| formula | case | functional | remark | result |
|---|---|---|---|---|
| gas-phase reaction MoCl3(OH)2 → MoCl2(OH)2 + Cl | - | ωB97M-V//PBE0-D3(BJ) | - | bond dissociation enthalpy at 298 K 230.9 kJ mol⁻¹; ΔG (298 K, 1 bar) 189 kJ mol⁻¹; ΔG (500 K, 1 bar) 161 kJ mol⁻¹; ΔG (700 K, 1 bar) 132 kJ mol⁻¹ |
| gas-phase reaction ZnMeF → ZnMe + F | - | CCSD(T)//PBE0-D3(BJ) | - | bond dissociation enthalpy at 298 K 545.6 kJ mol⁻¹ |
| the gas-phase reaction GeCl3(OiPr) → GeCl3 + OiPr | - | ωB97M(2)//PBE0-D3(BJ) | not checked against measurements | bond dissociation enthalpy at 298 K 377.0 kJ mol⁻¹ |
| gas-phase reaction SiF2Cl2 → SiF2Cl + Cl | - | ωB97M-V//PBE0-D3(BJ) | - | bond dissociation enthalpy at 298 K 486.7 kJ mol⁻¹; ΔG (298 K, 1 bar) 443 kJ mol⁻¹; ΔG (500 K, 1 bar) 413 kJ mol⁻¹; ΔG (700 K, 1 bar) 383 kJ mol⁻¹ |
| gas-phase reaction SbH2I → SbH2 + I | - | ωB97M(2)//PBE0-D3(BJ) | - | bond dissociation enthalpy at 298 K 208.3 kJ mol⁻¹ |
| gas-phase reaction InMe2(OPh) → InMe2 + OPh | - | r²SCAN-D4//PBE0-D3(BJ) | not checked against measurements | bond dissociation enthalpy at 298 K 265.7 kJ mol⁻¹ |
| gas-phase reaction InCp → In + Cp | - | PBE0-D3(BJ) | not checked against measurements; spin-orbit coupling is treated only roughly | bond dissociation enthalpy at 298 K 304.6 kJ mol⁻¹; reaction entropy at 298 K and 1 bar 148 J/(mol K) |
| gas-phase reaction GeF4(PH3) → GeF4 + PH3 | - | PBE0-D3(BJ) | not checked against measurements | bond dissociation enthalpy at 298 K 13.3 kJ mol⁻¹; reaction entropy at 298 K and 1 bar 122 J/(mol K) |
| gas-phase reaction SeCl(NEtMe) → SeCl + NEtMe | - | r²SCAN-D4//PBE0-D3(BJ) | not checked against measurements | bond dissociation enthalpy at 298 K 215.1 kJ mol⁻¹ |
| gas-phase reaction YCp2(NHMe) → YCp2 + NHMe | - | CCSD(T)//PBE0-D3(BJ) | not checked against measurements; the program warned about an electronic state | bond dissociation enthalpy at 298 K 391.8 kJ mol⁻¹ |
| the gas-phase reaction WOF4(AsH3) → WOF4 + AsH3 | - | r²SCAN-D4//PBE0-D3(BJ) | this method missed its lab check | bond dissociation enthalpy at 298 K 31.8 kJ mol⁻¹ |
| gas-phase reaction WOF4(NCMe) → WOF4 + MeCN | NCMe: acetonitrile | ωB97M-V//PBE0-D3(BJ) | this method missed its lab check | bond dissociation enthalpy at 298 K 74.1 kJ mol⁻¹; ΔG (298 K, 1 bar) 38 kJ mol⁻¹; ΔG (500 K, 1 bar) 11 kJ mol⁻¹; ΔG (700 K, 1 bar) -15 kJ mol⁻¹ |
| gas-phase reaction Ir(hfac)(cod) → Ir(cod) + hfac | cod: 1,5-cyclooctadiene, hfac: hexafluoroacetylacetonato | ωB97M(2)//PBE0-D3(BJ) | not checked against measurements | bond dissociation enthalpy at 298 K 544.6 kJ mol⁻¹ |
| the gas-phase reaction Si(NMe2)3(dmae) → Si(NMe2)3 + dmae | dmae: 2-dimethylaminoethoxo | ωB97M(2)//PBE0-D3(BJ) | not checked against measurements | bond dissociation enthalpy at 298 K 506.6 kJ mol⁻¹ |
| gas-phase reaction CH2 → CH + H | - | ωB97M-V//PBE0-D3(BJ) in PySCF | - | bond dissociation enthalpy at 298 K 421.7 kJ mol⁻¹ |
| gas-phase reaction TeH(nPr) → TeH + nPr | - | r²SCAN-D4//PBE0-D3(BJ) | spin-orbit coupling is treated only roughly | bond dissociation enthalpy at 298 K 194.5 kJ mol⁻¹ |
| the gas-phase reaction MnCp(CO)2(N2) → MnCp(CO)2 + N2 | - | PBE0-D3(BJ) | this method missed its lab check; a ground state's spin is unsure | bond dissociation enthalpy at 298 K 90.5 kJ mol⁻¹; reaction entropy at 298 K and 1 bar 172 J/(mol K) |
| the gas-phase reaction In(OtBu)3 → In(OtBu)2 + OtBu | - | ωB97M-V//PBE0-D3(BJ) | not checked against measurements | bond dissociation enthalpy at 298 K 310.9 kJ mol⁻¹; ΔG (298 K, 1 bar) 250 kJ mol⁻¹; ΔG (500 K, 1 bar) 205 kJ mol⁻¹; ΔG (700 K, 1 bar) 161 kJ mol⁻¹ |
| gas-phase reaction SbH2(iBu) → SbH2 + iBu | - | ωB97M-V//PBE0-D3(BJ) | - | bond dissociation enthalpy at 298 K 226.2 kJ mol⁻¹; ΔG (298 K, 1 bar) 175 kJ mol⁻¹; ΔG (500 K, 1 bar) 139 kJ mol⁻¹; ΔG (700 K, 1 bar) 103 kJ mol⁻¹ |
| gas-phase reaction ZnFCl → ZnCl + F | - | ωB97M(2)//PBE0-D3(BJ) | - | bond dissociation enthalpy at 298 K 502.1 kJ mol⁻¹ |
| gas-phase reaction MgCl(OtBu) → MgCl + OtBu | - | ωB97M(2)//PBE0-D3(BJ) | not checked against measurements | bond dissociation enthalpy at 298 K 389.6 kJ mol⁻¹ |
| gas-phase reaction Nb(O)Me3 → Nb(O)Me2 + Me | - | CCSD(T)//PBE0-D3(BJ) | not checked against measurements; a structure keeps a stray imaginary mode | bond dissociation enthalpy at 298 K 303.0 kJ mol⁻¹ |
| gas-phase reaction Rh(acac)(C4H6) → Rh(acac) + butadiene | C4H6: butadiene, acac: acetylacetonato | CCSD(T)//PBE0-D3(BJ) | not checked against measurements; a ground state's spin is unsure | bond dissociation enthalpy at 298 K 327.4 kJ mol⁻¹ |
| the gas-phase reaction AsEt → As + Et | - | ωB97M(2)//PBE0-D3(BJ) | - | bond dissociation enthalpy at 298 K 224.1 kJ mol⁻¹ |
| the gas-phase reaction RuCpCl(CO)2 → RuCp(CO)2 + Cl | - | ωB97M(2)//PBE0-D3(BJ) | not checked against measurements | bond dissociation enthalpy at 298 K 335.0 kJ mol⁻¹ |
| gas-phase reaction Fe(CO)4(NCMe) → Fe(CO)4 + MeCN | NCMe: acetonitrile | CCSD(T)//PBE0-D3(BJ) | a ground state's spin is unsure; a large T1 diagnostic | bond dissociation enthalpy at 298 K 129.3 kJ mol⁻¹ |
| gas-phase reaction GeEt4 → GeEt3 + Et | - | ωB97M-V//PBE0-D3(BJ) | - | bond dissociation enthalpy at 298 K 319.7 kJ mol⁻¹; ΔG (298 K, 1 bar) 258 kJ mol⁻¹; ΔG (500 K, 1 bar) 215 kJ mol⁻¹; ΔG (700 K, 1 bar) 172 kJ mol⁻¹ |
| the gas-phase reaction BCl2(StBu) → BCl2 + StBu | - | ωB97M(2)//PBE0-D3(BJ) | not checked against measurements | bond dissociation enthalpy at 298 K 432.4 kJ mol⁻¹ |
| gas-phase reaction InMe3(SMe2) → InMe3 + Me2S | - | ωB97M(2)//PBE0-D3(BJ) | this method missed its lab check | bond dissociation enthalpy at 298 K 55.3 kJ mol⁻¹ |
| gas-phase reaction Al(nPr)3 → Al(nPr)2 + nPr | - | ωB97M-V//PBE0-D3(BJ) | not checked against measurements | bond dissociation enthalpy at 298 K 339.1 kJ mol⁻¹; ΔG (298 K, 1 bar) 276 kJ mol⁻¹; ΔG (500 K, 1 bar) 231 kJ mol⁻¹; ΔG (700 K, 1 bar) 186 kJ mol⁻¹ |
| the gas-phase reaction PMe2Ph → PMe2 + Ph | - | PBE0-D3(BJ) | not checked against measurements | bond dissociation enthalpy at 298 K 341.7 kJ mol⁻¹; reaction entropy at 298 K and 1 bar 181 J/(mol K) |
| gas-phase reaction Mo(C4H6)(CO)4 → Mo(C4H6)(CO)3 + CO | C4H6: butadiene | ωB97M-V//PBE0-D3(BJ) | this method missed its lab check | bond dissociation enthalpy at 298 K 125.1 kJ mol⁻¹; ΔG (298 K, 1 bar) 79 kJ mol⁻¹; ΔG (500 K, 1 bar) 46 kJ mol⁻¹; ΔG (700 K, 1 bar) 14 kJ mol⁻¹ |